Calculated properties

| Compound | Space group | System | lab value | Functional | Remark | Result |
|---|---|---|---|---|---|---|
| rocksalt-structured ZnO with substitutional Al (12.5% of cation sites) and charge-compensating cation vacancies (6.25% of cation sites) | - | stress-free, one quasi-random Zn39Al6O48 cell | - | DFT (PBEsol) | - | lattice constant a 4.229 Å |
| rock salt Al0.67Sc0.33N with As on 2.08% of the anion sites | - | stress-free, one quasi-random Al32Sc16N47As cell | - | DFT (PBEsol) | not checked against measurements | lattice constant a 4.243 Å |
| layered hexagonal GaN co-doped with 8.33 cat% Zn and 8.33 cat% Si, held flat | - | clamped to the wurtzite phase's (0001) plane at -2% biaxial strain, one quasi-random Ga40Zn4Si4N48 cell | - | r2SCAN+rVV10 | not checked against measurements | lattice constant a 3.099 Å; lattice constant c 5.337 Å |
| NaCl-type MgO–ZnO superlattice with (110) orientation | - | 3 and 1 cation planes in turn, stress-free, space group Pmmm, pseudocubic axes a ≤ b | - | DFT-LDA | not checked against measurements | lattice constant a 4.177 Å; lattice constant b 4.177 Å; lattice constant c 4.174 Å; volume per formula unit 18.21 Å³; largest deviation of a cell angle from 90° 0.1 degrees |
| layered hexagonal (held flat) GaN with In on 16.7% of the cation sites | - | clamped to the wurtzite phase's (0001) plane at 0% biaxial strain, one quasi-random Ga40In8N48 cell | - | DFT (PBEsol) | not checked against measurements | lattice constant a 3.241 Å; lattice constant c 5.205 Å |
| FE-phase ZrO2 (Pca21) with [Al] = 6.25% of cation sites, compensating [V_O] = 1.56% of O sites and the dopants filling consecutive cation c-planes one by one | - | stress-free, Zr30Al2O63 cell | - | r2SCAN meta-GGA | not checked against measurements | lattice constant a 5.279 Å; lattice constant b 5.059 Å; lattice constant c 5.085 Å |
| polar o-phase ZrO2 (Pca21, No. 29) with anion-site fractions of 3.12% N and 3.12% Cl | - | stress-free, Zr32O60N2Cl2 cell | - | DFT (PBEsol) | not checked against measurements | lattice constant a 5.287 Å; lattice constant b 5.085 Å; lattice constant c 5.099 Å |
| Sc-doped wurtzite ZnO with Sc on 8.33% of cation sites and charge-compensating vacancies on 4.17% of cation sites | - | stress-free, one quasi-random Zn42Sc4O48 cell | - | r2SCAN meta-GGA | - | lattice constant a 3.275 Å; lattice constant c 5.139 Å |
| polar o-HfO2 co-doped on the cation sublattice with Sr (6.25%) and Mo (6.25%) | - | stress-free, one quasi-random Hf28Sr2Mo2O64 cell | - | DFT-LDA | not checked against measurements | lattice constant a 5.195 Å; lattice constant b 5.008 Å; lattice constant c 5.030 Å |
| GaN, layered hexagonal, buckling suppressed by constraint, Gd dopant on 33.3% of cation sites | - | clamped to the wurtzite phase's (0001) plane at -3% biaxial strain, one quasi-random Ga32Gd16N48 cell | - | DFT-LDA | not checked against measurements | lattice constant a 3.272 Å; lattice constant c 5.892 Å |
| Zn-substituted rocksalt CaO (4 Zn_Ca per 16-f.u. cell) | - | one quasi-random cell, stress-free, space group P1, pseudocubic axes a ≤ b ≤ c | - | r2SCAN+rVV10 | not checked against measurements; functionals give different space groups | lattice constant a 4.636 Å; lattice constant b 4.643 Å; lattice constant c 4.692 Å; volume per formula unit 25.25 Å³; largest deviation of a cell angle from 90° 0.1 degrees |
| layered perovskite Sr4Ti3O10 (Ruddlesden-Popper) with 1 La and 1 Na in place of Sr for every 2 formula units | - | lowest arrangement found, stress-free, space group P1, the ideal Ruddlesden-Popper cell's axes a ≤ b | - | DFT-LDA | not checked against measurements; the Ruddlesden-Popper cell can't hold tilts that may lower it | lattice constant a 3.833 Å; lattice constant b 3.833 Å; lattice constant c 27.807 Å; volume per formula unit 204.28 Å³; mean bond angle at the anions that join octahedra 169.1 degrees; largest deviation of a cell angle from 90° 0.1 degrees |
| zinc blende AlN co-doped with 8.33% Be and 8.33% Zr on the cation sites | - | stress-free, one quasi-random Al40Be4Zr4N48 cell | - | DFT-LDA | not checked against measurements | lattice constant a 4.363 Å |
| polar Pca2₁ phase of Hf0.75Zr0.25O2 with 12.5 cat.% Ga and compensating vacancies on 3.12% of O sites | - | stress-free, one quasi-random Hf21Zr7Ga4O62 cell | - | HSE06 hybrid DFT | not checked against measurements; the polar phase is strongly distorted | lattice constant a 5.261 Å; lattice constant b 5.018 Å; lattice constant c 5.065 Å |
| wurtzite Al0.67Sc0.33N alloyed with Ca and Ti at 8.33% and 8.33% of the cation sites, respectively | - | stress-free, one quasi-random Al24Sc16Ti4Ca4N48 cell | - | HSE06 hybrid DFT | not checked against measurements | lattice constant a 3.354 Å; lattice constant c 4.984 Å |
| Mg/Ge co-doped rocksalt AlN with 4.17% Mg and 4.17% Ge on the cation sites | - | stress-free, one quasi-random Al44Mg2Ge2N48 cell | - | r2SCAN+rVV10 | not checked against measurements | lattice constant a 4.050 Å |
| zinc-blende Al0.75Sc0.25N co-doped with 4.17% Ca on the cation sublattice and 4.17% O on the anion sublattice | - | stress-free, one quasi-random Al34Sc12Ca2N46O2 cell | - | DFT-LDA | not checked against measurements | lattice constant a 4.486 Å |
| polar Pca2₁ phase of Hf0.75Zr0.25O2 with 6.25 cat.% Ba and compensating vacancies on 3.12% of O sites | - | stress-free, one quasi-random Hf23Zr7Ba2O62 cell | - | DFT-LDA | not checked against measurements | lattice constant a 5.234 Å; lattice constant b 4.981 Å; lattice constant c 5.061 Å |
| perovskite (CaTiO3)_8 containing 1 Ca-site Ba and 1 Ti-site Zr | - | one quasi-random cell, stress-free, space group P1, pseudocubic axes a ≤ b ≤ c | - | r2SCAN+rVV10 | not checked against measurements | lattice constant a 3.850 Å; lattice constant b 3.889 Å; lattice constant c 3.893 Å; volume per formula unit 58.28 Å³ |
| wurtzite GaN alloyed with Be and Zr at 4.17% and 4.17% of the cation sites, respectively | - | stress-free, one quasi-random Ga44Be2Zr2N48 cell | - | DFT (PBEsol) | not checked against measurements | lattice constant a 3.186 Å; lattice constant c 5.174 Å |
| rocksalt-structured ZnO with substitutional Si (4.17% of cation sites) and charge-compensating cation vacancies (4.17% of cation sites) | - | stress-free, one quasi-random Zn44Si2O48 cell | - | DFT-LDA | not checked against measurements | lattice constant a 4.198 Å |
| polar Pca2₁ phase of Hf0.5Zr0.5O2 with 6.25 cat.% Tm and compensating vacancies on 1.56% of O sites | - | stress-free, one quasi-random Hf15Zr15Tm2O63 cell | - | DFT (PBEsol) | not checked against measurements | lattice constant a 5.251 Å; lattice constant b 5.047 Å; lattice constant c 5.081 Å |
| layered hexagonal ZnO co-doped with 25 cat% Li and 25 cat% In, held flat | - | stress-free, one quasi-random Zn24Li12In12O48 cell | - | DFT (PBEsol) | not checked against measurements | lattice constant a 3.498 Å; lattice constant c 4.481 Å |
| layered hexagonal Al0.75Sc0.25N co-doped with 4.17 cat% Ca and 4.17 cat% Hf, held flat | - | stress-free, one quasi-random Al32Sc12Hf2Ca2N48 cell | - | r2SCAN+rVV10 | not checked against measurements | lattice constant a 3.443 Å; lattice constant c 4.306 Å |
| layered hexagonal GaN co-doped with 8.33 cat% Zn and 8.33 cat% Ti, held flat | - | clamped to the wurtzite phase's (0001) plane at -2% biaxial strain, one quasi-random Ga40Zn4Ti4N48 cell | - | r2SCAN+rVV10 | not checked against measurements | lattice constant a 3.132 Å; lattice constant c 5.152 Å |
| rock salt Al0.67Sc0.33N with Si on 4.17% of the cation sites and C on 4.17% of the anion sites | - | stress-free, one quasi-random Al30Sc16Si2C2N46 cell | - | r2SCAN meta-GGA | not checked against measurements | lattice constant a 4.221 Å |
| GaSb (gallium antimonide) | F-43m | - | a = 6.095 Å (sphalerite, 298 K) | DFT (PBEsol) | - | lattice constant a 6.113 Å |
| zinc blende AlN co-doped with 12.5% Zn and 12.5% Sn on the cation sites | - | stress-free, one quasi-random Al36Zn6Sn6N48 cell | - | DFT (PBEsol) | not checked against measurements | lattice constant a 4.468 Å |
| polar Pca2₁ phase of Hf0.5Zr0.5O2 with 6.25 cat.% Pr and compensating vacancies on 1.56% of O sites | - | stress-free, one quasi-random Hf15Zr15Pr2O63 cell | - | HSE06 hybrid DFT | not checked against measurements | lattice constant a 5.286 Å; lattice constant b 5.071 Å; lattice constant c 5.113 Å |
| polar orthorhombic (Pca21) Hf0.25Zr0.75O2 with Ga on 6.25% of the cation sites and compensating vacancies on 1.56% of the O sites | - | stress-free, one quasi-random Zr23Hf7Ga2O63 cell | - | DFT-LDA | not checked against measurements | lattice constant a 5.191 Å; lattice constant b 4.997 Å; lattice constant c 5.022 Å |
| polar Pca2₁ phase of Hf0.25Zr0.75O2 with 3.12 cat.% Mg and compensating vacancies on 1.56% of O sites | - | stress-free, one quasi-random Zr24Hf7MgO63 cell | - | DFT (PBEsol) | not checked against measurements | lattice constant a 5.241 Å; lattice constant b 5.041 Å; lattice constant c 5.075 Å |